First-principles data

## monoclinic strontium dialuminate (C2/c)
CAM-B3LYP results
computed widest band gap in the vicinity of the Fermi level: 8.721 eV
computed energy gap between occupied and unoccupied states: 8.721 eV
experimental value: SrAl4O7 (C2/c): optical gap 5.11 eV (powder, doped with 15% Dy3+, combustion synthesis, UV absorption)

## K2LiAs (Cmcm)
HSE06 results
computed widest band gap in the vicinity of the Fermi level: 1.270 eV
computed energy gap between occupied and unoccupied states: 1.270 eV

## CrPd3Cu3, (0001) film, about 11 Å thick (on the ordered crystal's own axes)
PBEsol results
remark: not the ground state
work function φ: 5.0 eV

## Hf2ZrCN2 (Immm), (100) surface, 9.7 Å film
r²SCAN+SOC results
DOS within ~0.2 eV of E_F: 0.380 states/eV per atom

## Cu2HgGeS2Te2 (Fmm2)
r2SCAN results
wavenumber of the lowest-lying optical phonon at the Brillouin zone centre (negative if imaginary): 18.05 cm-1

## GeCu2O4 (C2/c), B substituting for Ge, 1 in 4
HSE06 results
computed widest band gap in the vicinity of the Fermi level: 2.625 eV
computed energy gap between occupied and unoccupied states: 0.000 eV

## cubic InIrY4 (F-43m), point defect Pd(Ir), 1 in every 4 substituted
MS-B86bl results
DOS within ~0.4 eV of E_F: 0.844 states/eV per atom

## MoReSe6Ta, point defect Br(Se) (next to 1 Mo and 2 Re) in a sheet, 1 in every 18 substituted
HSE06 results
computed widest band gap in the vicinity of the Fermi level: 0.925 eV
computed energy gap between occupied and unoccupied states: 0.925 eV
net magnetic moment of the simulation cell (spin only): 1 μB
largest on-site spin moment: 0.426 μB